When NbW4 intermetallic in R-3m is calculated with PBEsol, the density of states N(E) averaged over approximately EF ± 0.2 eV is 0.398 states/eV per atom.